DFT results

Formula	Space group	System	Method	Volume per atom [Å3/atom]
Hg2SeTe	P3m1, trigonal	-	LAK	34.8
RuCo3GeSi3	R3, rhombohedral	-0.8% strain applied along the [11-20] axis	PBE	11.9